Within r2SCAN+rVV10, the (10-1) surface of Ba2LaInSe4 (P2/m) (ending in half a plane of BaIn over Se) is found to have an outer atoms move out from slab middle (Ba) of 0.27 Å and an outer atoms move out from slab middle (In) of -0.37 Å. The (110) surface of monoclinic Zr2Cr3Mn (C2/m) (terminated by half a plane of Cr, with Zr beneath) was studied in r²SCAN, where its outer atoms move out from slab middle (Cr) equals -0.01 Å. The (010) surface of orthorhombic TiNbSn (Cmcm) (Ti-terminated, with Sn beneath) was studied in r²SCAN, where its outer atoms move out from slab middle (Ti) equals -0.17 Å. The (111) surface of Heusler Ni2MnSb (Fm-3m) (ending in half a plane of Sb over Ni) was studied in r²SCAN, where its outer atoms move out from slab middle (Sb) equals -0.06 Å.